First-principles data

alpha-Al2O3 (R-3c), interstitial H next to interstitial H, charge +1, spin 1/2, about C1 symmetry, nucleus: H with 1 H at 1.14 Å, part of the defect and with the most spin | DD-PBE0 on HSE06 geometries (remark: this charge is never the stable one) | isotropic hyperfine constant a of the ¹H nucleus 1211 MHz | T(¹H) (A∥ = A_iso + 2T) 9.86 MHz | site spin magnetisation (Voronoi-cell integration) 0.489 electrons
4H-SiC (P6₃mc), Cl-H pair (Cl_{C}–Hᵢ), 4H polytype, charge -1, spin 1/2, on the hexagonal site of C, about C1 symmetry, nucleus: H with 1 Si at 1.49 Å, part of the defect, 5.26 Å from the atom with the most spin | DD-PBE0 on HSE06 geometries | isotropic hyperfine constant a of the ¹H nucleus -0.22 MHz | T(¹H) (A∥ = A_iso + 2T) 0.26 MHz | site spin magnetisation (Voronoi-cell integration) 0.000 electrons
quartz (SiO₂) (P3₂21), B-H pair (B_{Si}–Hᵢ), charge +1, spin 1/2, about C1 symmetry, nucleus: H with 1 O at 0.98 Å, part of the defect, 2.92 Å from the atom with the most spin | DD-PBE0 on HSE06 geometries (remark: HSE06, which gave the structure, may spread the hole too far) | isotropic hyperfine constant a of the ¹H nucleus 0.10 MHz | T(¹H) (A∥ = A_iso + 2T) 2.52 MHz | site spin magnetisation (Voronoi-cell integration) -0.001 electrons
wurtzite GaN (P63mc), vacancy of Ga next to interstitial H, charge 0, spin 1, about Cs symmetry, nucleus: H with 1 N at 1.03 Å, part of the defect, 2.73 Å from the atom with the most spin | PBEsol on HSE06 geometries | isotropic hyperfine constant a of the ¹H nucleus 0.06 MHz | T(¹H) (A∥ = A_iso + 2T) -0.71 MHz | site spin magnetisation (Voronoi-cell integration) 0.009 electrons
baddeleyite-type HfO₂, H-O pair (Hᵢ–Oᵢ), charge 0, spin 1/2, about C1 symmetry, nucleus: H with 1 O at 0.97 Å and 1 Hf at 2.52 Å, part of the defect, 2.28 Å from the atom with the most spin | r2SCAN on HSE06 geometries (remark: this charge is never the stable one) | isotropic hyperfine constant a of the ¹H nucleus -19.2 MHz | T(¹H) (A∥ = A_iso + 2T) 14.0 MHz | site spin magnetisation (Voronoi-cell integration) 0.003 electrons
diamond cubic Si, Fe-H pair (Feᵢ–Hᵢ), charge +1, spin 1, about Cs symmetry, nucleus: H with 2 Si at 1.64 to 1.72 Å, part of the defect, 3.09 Å from the atom with the most spin | r2SCAN on HSE06 geometries | isotropic hyperfine constant a of the ¹H nucleus -56.7 MHz | T(¹H) (A∥ = A_iso + 2T) 2.65 MHz | site spin magnetisation (Voronoi-cell integration) -0.049 electrons
sinoite (Si₂N₂O), Al-H pair (Al_{Si}–Hᵢ), charge -1, spin 1/2, about C1 symmetry, nucleus: H with 2 O at 2.39 to 2.46 Å and 2 N at 2.46 to 2.55 Å, part of the defect and with the most spin | PBEsol on HSE06 geometries (remark: this charge is never the stable one) | isotropic hyperfine constant a of the ¹H nucleus 1302 MHz | T(¹H) (A∥ = A_iso + 2T) -0.85 MHz | site spin magnetisation (Voronoi-cell integration) 0.811 electrons
monoclinic ZrO₂, N-H pair (N_{O}–Hᵢ), charge +1, spin 1/2, on the O site with 3 Zr at a mean 2.09 Å, about C1 symmetry, nucleus: H with 1 N at 1.03 Å and 2 Zr at 2.38 to 2.45 Å, part of the defect, 1.03 Å from the atom with the most spin | hybrid DFT (HSE06) (remark: this charge is never the stable one) | isotropic hyperfine constant a of the ¹H nucleus -44.2 MHz | T(¹H) (A∥ = A_iso + 2T) 26.2 MHz | site spin magnetisation (Voronoi-cell integration) 0.044 electrons | N_s↑ − N_s↓ in the atom's PAW sphere -0.011 electrons | PAW-sphere p spin population of the atom 0.007 electrons
beta-Si₃N₄ (P6₃/m), Al-H pair (Al_{Si}–Hᵢ), charge -1, spin 1/2, about Cs symmetry, nucleus: H with 3 N at 2.37 to 2.51 Å, 1 Al at 2.59 Å and 1 Si at 2.71 Å, part of the defect and with the most spin | r2SCAN on HSE06 geometries (remark: this charge is never the stable one) | isotropic hyperfine constant a of the ¹H nucleus 1355 MHz | T(¹H) (A∥ = A_iso + 2T) 1.20 MHz | site spin magnetisation (Voronoi-cell integration) 0.781 electrons